| crystal | space group | case | method | remark | result |
|---|---|---|---|---|---|
| wurtzite aluminum nitride | - | point defect Be_Al, charge 0, spin 1/2, about C3v symmetry, nucleus: Al with 4 N at 1.87 to 1.90 Å, 1.89 Å from the atom with the most spin, mean of 3 alike | hybrid DFT (HSE06) | the isotropic part lacks core polarization | isotropic ²⁷Al HFCC -27.3 MHz; ²⁷Al anisotropic hyperfine constant b (A∥ = a + 2b) 1.04 MHz |
| reaction Ru(Me-amd)2(CO)2* → Ru(Me-amd)2(CO)* + CO* on Ru(0001) precovered with 23.9 B per nm² | - | 1.59 nm² cell, Me-amd: N,N'-dimethylacetamidinate | harmonic transition-state theory on r2SCAN+rVV10//rev-vdW-DF2 | the same calculation in rev-vdW-DF2 missed its lab check on clean surfaces' barriers; the surface itself rearranges; the barrier may be too high, as the path starts above the reactants' lowest state; the search may have missed a lower arrangement of the layer; may be too fast, as any rise to the separated fragments isn't counted | log10 kf(200 °C) in s⁻¹ -21.2; log10 kf(300 °C) in s⁻¹ -15.4; log10 kf(400 °C) in s⁻¹ -11.3 |
| reaction Zr(CH3O)(MeCp)2(CH3)(g) + 25/6 AlH3(N(CH3)3)(g) → ZrAl3(s) + 7/6 Al(MeCp)(g) + cyclo[C(CH2)CHCHCHCH](g) + 25/6 N(CH3)3(g) + CO(g) + 55/6 H2(g) | - | - | r2SCAN+rVV10//rev-vdW-DF2 | this method missed its lab check, putting depositions too far uphill | reaction energy (electronic) 6.93 eV; reaction free energy ΔG(T = 200 °C, pi = 1 bar for each gas) -0.88 eV; reaction free energy ΔG(T = 300 °C, pi = 1 bar for each gas) -2.30 eV; reaction free energy ΔG(T = 400 °C, pi = 1 bar for each gas) -3.73 eV |
| hexagonal lanthanum oxide | - | point defect Oᵢ, total magnetic moment 1 μB for q = +1 and 0 μB for q = 0 | HISS | one charge is never the lowest (negative U); the host also self-traps holes; such values missed their lab check | E_opt (vertical), hole photoionization to the valence band from charge +1 2.35 eV |
| amorphous In-Ga-Zn oxide (In:Ga:Zn = 5:1:3) | - | Zn atom (bonded to 4 O; to 5 O without the defect; 2.59 Å from the defect) at an O vacancy with one H 2.4 Å away (charge -1; as H on metal; the missing O was bonded to 2 In, 1 Ga and 1 Zn; the metals nearest to the vacant site are In at 1.5 Å, In at 1.8 Å, Zn at 2.6 Å, Ga at 2.9 Å and Zn at 3.7 Å) | DFT (r2SCAN) | such values missed their lab check; a learned potential made the glass; it may ionize in a larger cell; metals trap two of the electrons, and in HSE06 such forms are almost never as stable as charge +1 | QCC C_Q for Zn-67 -24.6 MHz; EFG asymmetry parameter η 0.72 |
| freestanding ZnO thin film with (0001) orientation and 6 cation layers derived from the wurtzite structure (P63mc) | - | 2×2 slab, positive and negative faces covered with OH⁻ and H⁺, respectively, at 2 per 36 Å² each | LDA on r2SCAN+rVV10 geometries | not checked against measurements; the bare film is only metastable | ΔE_rxn per pair of charges added to the faces (clean-slab reference, H₂O consumed, exothermic if negative) -2.645 eV |
| the reaction TiF4* → TiF3* + F* on Al-terminated Al3Ti(110) precovered with 5.7 C2H5 per nm² | - | 1.4 nm² cell | r2SCAN+rVV10//rev-vdW-DF2 | the same calculation in rev-vdW-DF2 missed its lab check on clean surfaces' barriers; the surface itself rearranges; the layer rearranges into a higher form than its reference, and a lower one may exist; an adsorbed state may be short-lived; the barrier may be too high, as the path starts above the reactants' lowest state; the saddle has no imaginary mode on a rigid slab | intrinsic activation energy of the surface step, from the adsorbed reactant 0.64 eV |
| hydroxylated m-ZrO₂(1̄11) at a bridging OH coverage of 4.5 nm⁻² | - | surface Zr atom (bonded to 6 O, and to Cl of the adsorbate; 1.7 Å below the adsorbate-free surface's top heavy atom; one of 2 alike) beside intact adsorbed Si(nPr)Cl3, 0.75 nm⁻² coverage | HSE06 ΔSCF on r2SCAN+rVV10 geometries | its lab check passed, but had no case like this; partly dissociated, with a bond stretched by over 18%; its calibration, in a metal, may not carry over; at best metastable, as a reacted form is lower; a bond of the surface opens; less sure for a transition metal in a compound | Zr 3d5/2 core ionization energy (relative to the vacuum level of the surface with no adsorbate, calibrated using one experimental peak) 186.35 eV |
| diamond-cubic germanium | Fd3̄m | (C_Ge + Bi_Ge) complex, total magnetic moment 0 μB for q = +1 and 1 μB for q = 0 | HISS + one-dimensional multiphonon theory with HSE06 coupling | from an extrapolated curve; near or past the s-wave limit, so it only shows fast capture; such values missed their lab check badly, and real capture can be far faster | electron-capture cross section of the +1 charge state at 300 K, direct multiphonon process 9.4e-14 cm² |
| amorphous indium-zinc oxide (1:1 In:Zn) | - | In atom (bonded to 5 O; to 4 O without the defect; 2.60 Å from the defect) at interstitial H (charge +1; as a hydroxyl; nearest metals Zn at 2.5 Å, In at 2.6 Å, In at 2.6 Å, In at 2.7 Å and In at 3.1 Å) | DFT (r2SCAN) | such values missed their lab check, which had only other elements; a learned potential made the glass; includes a lasting rearrangement of the glass | C_Q(¹¹⁵In) 199 MHz; EFG asymmetry parameter η 0.73 |
| antimony-doped anatase TiO₂ (I41/amd), 6.25% Ti-site substitution, 1.8×10²¹ cm⁻³ | - | periodic dopants in the neutral charge state, lattice vectors of the r2SCAN-relaxed undoped host, spin-orbit effects omitted | TASK on r2SCAN geometries | the same calculation in HSE06 missed its lab check | theoretical carrier-induced bandgap shift at matched electron density (undoped host, uniform neutralising background) 0.104 eV; electron effective mass from the plasma frequency (undoped host in jellium, same n) 1.13 m₀; intraband plasma frequency of the pure host at equal electron doping with a homogeneous neutralizing background 1.50 eV |
| ZnO (wurtzite), Co content 25% of cation sites | - | zero pressure, one Zn₃₆Co₁₂O₄₈ SQS | r2SCAN+rVV10 | not checked against measurements; an electronic state is unsure | cell length a 3.226 Å; lattice constant c 5.194 Å |